DFT results

Compound & Symmetry & Theory & Energy relative to the P-3m1 order [meV/atom] \\
\hline
MnFe & P6mm & MEAM (force field) & 83.49 \\